Simulation summary

## Ga2TeSH2 [P1]
PET-OMat-S+D3(BJ) (machine-learned potential) results
formation energy per atom: -0.33 eV/atom